Computed values

cubic AgCNi3 in Pm-3m, no. 221, lattice parameters set to MgCNi3 values by LDA => magnetic moment 0.00 μB per atom
cubic VMoSi in F-43m, no. 216 by PBE+rVV10L => magnetic moment 0.35 μB per atom
cubic ScNiBi in F-43m, no. 216, lattice parameters set to YNiBi values by MS2 => magnetic moment 0.00 μB per atom
cubic Ni2AgGe in Fm-3m, no. 225, lattice parameters set to Ni2AgSn values by LDA => magnetic moment 0.00 μB per atom
tetragonal TiIn2 in P4/mmm, no. 123 by r2SCAN => magnetic moment 0.27 μB per atom
cubic KVF3 in Pm-3m, no. 221, lattice parameters set to KMgF3 values by PBEsol+U => magnetic moment 0.60 μB per atom
cubic MgRu2 in Fd-3m, no. 227 by PBEsol => magnetic moment 0.29 μB per atom
Mg2FeBr6 in Fm-3m by HSE06 => magnetic moment 0.55 μB per atom
cubic CoAl in P2_13, no. 198, lattice parameters set to PtAl values by PBEsol (remark: doubtful) => magnetic moment 0.36 μB per atom
TiTaCu2 in P4/mmm by PBEsol => magnetic moment 0.09 μB per atom
cubic TiNi2Ga in Fm-3m, no. 225, lattice parameters set to TiNi2Sn values by PBEsol => magnetic moment 0.00 μB per atom
CoTi3 in P4/mmm by rSCAN => magnetic moment 0.18 μB per atom